Simulation summary

1. S replacing Si at the Σ5 (210) symmetric tilt boundary about [001] in fluorite-structured NiSi$_2$, substitutional at a Si site 0.3 Å from the GB plane, one solute per 1.30 nm²: DFT-r2SCAN (remark: not checked against measurements) energy of the segregated solute minus that of the solute on a substitutional site in bulk NiSi$_2$ -0.95 eV
2. Cl substituting for Si at the metastable form of the coincidence interface of Si-terminated NiSi2(111) with O-terminated α-quartz SiO2(0001), Γ = 1/0.88 atoms/nm², 7:4 interface supercell, twisted by 19.1°, SiO$_2$ lattice strained 2.4% and 2.4%: RPBE (remark: not checked against measurements; an idealized interface, with no sites tried inside the SiO2; the partner has distorted; the clean interface may be only metastable; the solute relaxes over 1 Å off that site) ΔE$_{seg}$ for the lowest-energy segregation site, bulk NiSi$_2$ substitutional reference (negative = attractive) -3.25 eV
3. Ni substituting for Si at the metastable form of the coincidence interface of Si-terminated NiSi2(111) with N-terminated TiN(111), substituting for Si 2.8 Å from the interface plane, one antisite atom per 0.88 nm², matched at 7:12 surface cells, rotated by 10.9°, TiN strained by -2.8% and -2.8%: DFT-r2SCAN (remark: not checked against measurements; an idealized interface, with no sites tried inside the TiN; the clean interface may be only metastable) energy of the segregated solute minus that of the solute on a substitutional site in bulk NiSi$_2$ 1.59 eV